Calculations on As₄Se₃ (R-3m) (uniaxial [1-100] strain of +0.75%) with r2SCAN+D3(BJ) yield an E(ε) − E(0) of 0.334 meV/atom and a uniaxial tensile stress (negative in compression) of 0.625 GPa.

With r2SCAN+SOC, we obtain for intermetallic Nb₃Ru (Immm) a formation energy of -0.23 eV atom⁻¹.

With r2SCAN, we obtain for Cu₂MnSnSSe₃ (Cm) a cell volume per atom of 22.8 Å³ per atom.

With optB88-vdW, we obtain for NaAgHgGeSSe₃ (P1) (biaxially strained by +2% in the (010) plane) (remark: doubtful: the gap is so narrow that the bands may be crossed or inverted) a calculated smallest direct gap of 0.276 eV.

With HSE06, we obtain for SrZrO₂Te (P4mm) (remark: doubtful) a hole effective mass (harmonic mean over directions) of 0.744 m₀.

With PBEsol, we obtain for ordered RbAuSe₀.₅S₁.₅ (Amm2) an average electronic part of the relative permittivity of 6.654 and a polarization-averaged long-wavelength refractive index of 2.579.

With rVV10, we obtain for hafnium telluride (HfTe₂) (P6₃mc) a DOS near EF (about ±0.2 eV) of 0.280 states/eV per atom.

With MACE-MPA-0+D3(BJ) (machine-learned potential), we obtain for TlIn₃H₄Se₄ (P1) a formation energy of -0.30 eV atom⁻¹.

Calculations on TaS₂F (Imma) with HSE06 (remark: doubtful: it includes the strain energy of another functional's geometry) yield a formation energy of -1.36 eV atom⁻¹.

Calculations on HgGeO₃ (R-3c) with PBEsol yield a Debye characteristic temperature from elastic data of 457.6 K.

Calculations on In2Ga2AsP2Sb (P2) with sX-LDA yield a calculated band gap of 0.37 eV.

With PET-OMAD-S (machine-learned potential), we obtain for BaAgIn2 (R3m) a bulk modulus K of 37 GPa.